Calculated properties

formula & space group & theory & electron effective mass m* [mₑ] \\
\hline
rhombohedral Cu$_{2}$GeCl$_{6}$ & R-3 & LDA & 0.38 \\
monoclinic HgSb$_{2}$S$_{4}$ & C2/m & WC & 0.41 \\
Hf3ZrO8 & Pm & r2SCAN+D3(BJ) & 0.99 \\
BaSrCa2Bi2O & I4mm & BLYP & 0.20 \\
orthorhombic ordered CsBa$_{0.25}$Sr$_{0.75}$As$_{0.5}$Sb$_{0.5}$ & Fmm2 & r²SCAN & 0.26 \\
tetragonal MoCs$_{2}$OBr$_{5}$ & I4mm & GGA-PBEsol & 1.32 \\
triclinic ordered Mg$_{0.5}$Zn$_{0.5}$SiSb$_{0.5}$P$_{1.5}$ & P1 & r²SCAN & 0.30 \\
hexagonal LiClF$_{2}$ & P6$_{3}$/mmc & r²SCAN & 0.95 \\